{"compound": "anatase TiO2", "space_group": "I41/amd", "system": "Fe on Ti's site, charge +1, spin 3/2, about D2d symmetry, nucleus: O with 1 Fe at 1.86 Å and 2 Ti at 2.01 to 2.02 Å, 1.86 Å from the atom with the most spin, mean of 4 alike", "method": "DD-PBE0 on HSE06 geometries", "remark": "a lower, rearranged state exists", "¹⁷O isotropic hyperfine coupling constant [MHz]": -4.35, "¹⁷O axial hyperfine parameter b with A∥ = a + 2b [MHz]": 4.59, "¹⁷O NQCC [MHz]": -6.00, "atomic spin population (Voronoi partitioning) [electrons]": 0.049}